Within revPBE, a sheet of HfTiSiGeTe8 (remark: doubtful) is found to have an electron affinity (EA) of 4.0 eV.
A freestanding sheet of La₂O₂Sb₂Se₃S was studied in HSE06 (remark: doubtful), where its electron affinity (EA) equals 4.7 eV.
Within MS2, a freestanding sheet of Mo₂S₃Se (in-plane strain: -1.2%, biaxial) (remark: doubtful) is found to have an electron affinity (EA) of 4.4 eV.
A freestanding sheet of HgGeS₂ (fixed HgGeSe₂ cell) was studied in HSE06 (remark: doubtful), where its electron affinity (EA) equals 5.3 eV.
A freestanding sheet of As₄S₃Se₃ was studied in SCAN, where its electron affinity (EA) equals 4.9 eV.
Within HSE06, a freestanding sheet of MoTe₂ (in-plane strain: +0.5%, biaxial) is found to have an electron affinity (EA) of 3.7 eV.
Within PBE, a freestanding sheet of SnSSe (remark: doubtful) is found to have an electron affinity (EA) of 5.4 eV.
Within PBEsol, a freestanding sheet of Pt₃TeS₂Se₃ (in-plane strain: +2%, biaxial) is found to have an electron affinity (EA) of 4.4 eV.
Within PBEsol, a sheet of WSeTe (-2.4% biaxial strain in its plane) is found to have an electron affinity (EA) of 3.5 eV.
A freestanding sheet of Hf₃TiSSe₇ was studied in PBE, where its electron affinity (EA) equals 5.3 eV.
A freestanding sheet of SbNbC₂ was studied in rev-vdW-DF2 (remark: doubtful), where its electron affinity (EA) equals 5.3 eV.
Within HSE06, a sheet of ZrSnS4 is found to have an electron affinity (EA) of 6.1 eV.
Within r2SCAN, a freestanding sheet of GaSbSeTe₂ (remark: doubtful) is found to have an electron affinity (EA) of 4.6 eV.
A freestanding sheet of Ga₂S₃ was studied in LDA, where its electron affinity (EA) equals 6.1 eV.
Within HSE06@PBE, a freestanding sheet of SnGeS₂Se₂ is found to have an electron affinity (EA) of 5.5 eV.
Within LDA, a sheet of BiSbTe3 is found to have an electron affinity (EA) of 4.6 eV.
Within HSEsol, a freestanding sheet of PtTe₂ is found to have an electron affinity (EA) of 4.0 eV.
Within r2SCAN, a sheet of MgPbO2 (remark: doubtful) is found to have an electron affinity (EA) of 1.9 eV.
A freestanding sheet of BiOI (uniaxially strained by +3% along a shortest lattice vector) was studied in LAK, where its electron affinity (EA) equals 4.4 eV.
Within HSE06@PBE, a freestanding sheet of CaSn₃O₄ (in-plane strain: +1%, biaxial) (remark: doubtful) is found to have an electron affinity (EA) of 3.0 eV.
A sheet of WSSe (+2.4% biaxial strain in its plane) was studied in r2SCAN (remark: doubtful), where its electron affinity (EA) equals 4.6 eV.
Within rSCAN, a sheet of GaSbSe2Te (remark: doubtful) is found to have an electron affinity (EA) of 5.3 eV.
A freestanding sheet of Sn₂PtSSe₅ (in-plane strain: +1.5%, biaxial) was studied in PBE0@PBE (remark: doubtful), where its electron affinity (EA) equals 4.3 eV.
A freestanding sheet of Cd₂In₂O₅ was studied in PBE, where its electron affinity (EA) equals 6.7 eV.
A freestanding sheet of BSb (in-plane strain: +2%, biaxial) was studied in PBEsol, where its electron affinity (EA) equals 4.3 eV.
Within SCAN, a freestanding sheet of HfSe₂ is found to have an electron affinity (EA) of 4.9 eV.
Within PBE, a freestanding sheet of BiSb₃S₆ (remark: doubtful) is found to have an electron affinity (EA) of 5.1 eV.
A freestanding sheet of CdI₂ was studied in MS2, where its electron affinity (EA) equals 3.7 eV.
A sheet of HfPtS4 was studied in PBEsol, where its electron affinity (EA) equals 5.2 eV.
A sheet of ZrAsBr (+1% biaxial strain in its plane) was studied in HSE06 (remark: doubtful), where its electron affinity (EA) equals 4.2 eV.
Within PBE, a freestanding sheet of BiAs₃Se₂Te₄ (fixed BiSb₃Se₂Te₄ cell) (remark: doubtful) is found to have an electron affinity (EA) of 5.0 eV.
A sheet of ZrSnS2Se2 was studied in r2SCAN (remark: doubtful), where its electron affinity (EA) equals 6.3 eV.